Computed values

With ωB97X-D3(BJ), we obtain for gaseous Pt(CO)⁺ (doublet, cation of: carbonylplatinum) a Hirshfeld charge on the Pt atom of 0.75 e, a Hirshfeld charge on the carbonyl ligand of 0.25 e, a Hirshfeld spin population on the Pt atom of 0.93 and a Hirshfeld spin population on the carbonyl ligand of 0.07.
With transition-state theory on HSE06-D3(BJ)//r2SCAN+rVV10, we obtain for the reaction HfCp(NMe2)3 → Hf(C5H5)(NMe2)2* + NMe2* (opening one of the surface's Si-O bonds; HfCp(NMe2)3 = (cyclopentadienyl)tris(dimethylamido)hafnium) on dried non-crystalline SiO2 featuring exposed, strained Si sites and free OH groups at an areal density of 1.4 nm⁻² (1.45 nm² cell, gas at 10 Pa) (remark: r2SCAN+rVV10 missed its lab check on sticking probabilities; a lower path may exist; an unconfirmed saddle; one patch of a glass that a learned potential made; the adsorbed molecule has a nearly broken bond; the slab has a lower form; with estimated vibrations) a Arrhenius activation energy of the reaction from the adsorbed state (250 °C) of 1.22 eV and a log10 of the rate constant of the reaction from the adsorbed state in s⁻¹ (250 °C) of 4.9.